First-principles data

[r²SCAN+rVV10] BaCO3(101) (Pnma) grown on CuCl(110) (F-43m): work of separation = 0.362 J/m², shortest distance across = 1.91 Å, interface dipole = -0.931 eV
[r²SCAN+rVV10 with HSE06 band edges] La2O3(0001) (P-3m1)/LaNbO4(22-1) (C2/c) heterojunction: valence offset (film less substrate) = 0.538 eV, conduction offset (film less substrate) = 0.551 eV
[r²SCAN+rVV10] CsPbCl3(110) (Pm-3m) grown on BaMgF4(010) (Cmc2_1): work of separation = 0.357 J/m², shortest distance across = 2.78 Å, interface dipole = 0.540 eV
[r²SCAN+rVV10 with HSE06 band edges] PtSeTe/BiITe heterobilayer (remark: this method failed a lab check: barrier for holes): hole barrier from the lower sheet into the upper = -0.906 eV